| formula | space group | case | functional | transverse elastic wave velocity in the polycrystal [km/s] | elastic-constant Debye temperature TD [K] | experimental value |
|---|---|---|---|---|---|---|
| layered LiRhO₂ | - | -3% (0001) biaxial strain | DFT (PBEsol) | 2.870 | 460.4 | - |
| ordered CdTe₀.₅S₀.₅ | P4̄m2 | - | DFT (PBEsol) | 1.652 | 179.8 | - |
| ordered KMgSb₀.₅P₀.₅ | Imma | - | DFT (PBEsol) | 2.440 | 264.3 | - |
| CoRh₂Al₃ | P3̄m1 | - | PET-OMAD-S (machine-learned potential) | 3.524 | 503.4 | - |
| gamma-titanium aluminide | - | - | DFT (PBEsol) | 4.303 | 567.1 | - |
| Al₃NP₂ | Imm2 | - | DFT (PBEsol) | 4.653 | 606.7 | - |
| BeZn₃S₄ | P4̄3m | - | PET-OMAD-S (machine-learned potential) | 3.210 | 407.7 | - |
| BaSrCd4As4 | C2/m | - | DFT (PBEsol) | 2.143 | 239.7 | - |
| Hf₃TaC₄ | Pm3̄m | - | DFT (PBEsol) | 3.995 | 575.9 | - |
| Mg₃PbS₄ | Pm3̄m | - | PET-OMAD-S (machine-learned potential) | 3.103 | 378.0 | - |
| Ca3Tl2Cd | P-3m1 | - | PET-OMAD-S (machine-learned potential) | 1.819 | 199.2 | - |
| MgZnO2 | P4/mmm | - | PET-OMAD-S (machine-learned potential) | 4.351 | 678.8 | - |
| L12 PtAu₃ | - | - | PET-OMAD-S (machine-learned potential) | 1.179 | 157.2 | - |
| ordered Cd₀.₅Zn₀.₅S | P4̄m2 | -2.4% (001) biaxial strain | DFT (PBEsol) | 2.228 | 268.9 | - |
| zinc-blende ZnS | F4̄3m | +0.75% strain applied along the [111] axis | DFT (PBEsol) | 2.866 | 356.1 | unstrained ZnS (sphalerite, F-43m): transverse speed of sound = 2.56 km/s; unstrained ZnS (zincblende, F-43m): Debye temperature = 339 K (calorimetric, low-temperature limit) |
| Sc₃Rh₂Au | P3̄m1 | - | PET-OMAD-S (machine-learned potential) | 2.001 | 261.3 | - |
| ordered ZnTe₀.₂₅S₀.₇₅ | P4̄3m | - | DFT (PBEsol) | 2.559 | 307.4 | - |
| LaSn₂Pb | P4/mmm | - | DFT-LDA | 1.853 | 206.2 | - |
| ScTiN₂ | P4/mmm | - | PET-OMAD-S (machine-learned potential) | 5.957 | 905.0 | - |
| ordered Ga₀.₅Al₀.₅P | R3m | - | DFT (PBEsol) | 3.890 | 471.9 | - |
| ZnO (zinc oxide) | - | +3.6% (0001) biaxial strain | DFT (PBEsol) | 2.696 | 392.7 | unstrained ZnO (P63mc): transverse speed of sound = 2.84 km/s (293 K); unstrained ZnO (wurtzite, P63mc): Debye temperature = 416 K (extrapolated to 0 K) |
| ordered Hf₀.₂₅Ti₀.₇₅B₂ | P6/mmm | - | DFT (PBEsol) | 6.374 | 1009 | - |
| ordered NaI₀.₂₅Cl₀.₇₅ | Pm3̄m | - | PET-OMAD-S (machine-learned potential) | 2.177 | 245.3 | - |
| Ga₂AlP₃ | P3m1 | - | DFT (PBEsol) | 3.768 | 457.3 | - |